Simulation summary

Task: estimate the r2SCAN+rVV10 result for Cd2Tl3I7 in Pbam, #55.
Answer: electron DOS effective mass 0.29 mₑ, conduction-band effective DOS at 300 K 4e+18 per cm³, energy separation to the next conduction band 0.73 eV, hole mass 0.90 mₑ, density of states effective mass of holes 1.5 mₑ and NV (300 K) 4.8e+19 per cm³

Task: estimate the r2SCAN+rVV10 result for Fr5HBr4 in I4/mmm.
Answer: electron DOS effective mass 0.65 mₑ, conduction-band effective DOS at 300 K 1.3e+19 per cm³, energy separation to the next conduction band 0.50 eV, hole mass 1.8 mₑ, density of states effective mass of holes 3.3 mₑ and NV (300 K) 1.5e+20 per cm³

Task: estimate the r2SCAN+U result for V3BO6 in Pnma, #62.
Answer: electron DOS effective mass 8.3 mₑ, conduction-band effective DOS at 300 K 6e+20 per cm³, energy of the next same-spin conduction band above the lowest conduction band 0.00 eV, energy of the opposite-spin conduction band minimum above the CBM 1.40 eV, hole mass 4.3 mₑ and density of states effective mass of holes 3.9 mₑ

Q: What does r2SCAN+rVV10 give for Nb2Te9 in P-1, #2?
A: The electron DOS effective mass is 2.5 mₑ, the conduction-band effective DOS at 300 K is 9.7e+19 per cm³, the energy separation to the next conduction band is 0.00 eV, the hole mass is 2.7 mₑ, the density of states effective mass of holes is 3.0 mₑ and the NV (300 K) is 1.3e+20 per cm³.